{"formula": "an isolated pair of neutral Ne and Cu atoms", "case": "lowest electronic state found, head-on collision, by centre-of-mass energy", "xc": "scalar-relativistic MP2", "remark": "not checked against measurements", "closest-approach distance at 1 eV [angstrom]": 1.857, "closest-approach distance at 3 eV [angstrom]": 1.545, "closest-approach distance at 30 eV [angstrom]": 1.078, "closest-approach distance at 100 eV [angstrom]": 0.836, "closest-approach distance at 300 eV [angstrom]": 0.610, "closest-approach distance at 1000 eV [angstrom]": 0.4128}